r2SCAN + spin-orbit coupling gives FePd5Au6 (space group Immm) a magnetic anisotropy energy density of 0.39 MJ/m³, a magnetocrystalline anisotropy (MCA) of 0.47 meV per magnetic atom, an anisotropy field of 3.9 T, a κ (magnetic hardness) of 2.82 and a BH_max limit of 12 kJ/m³.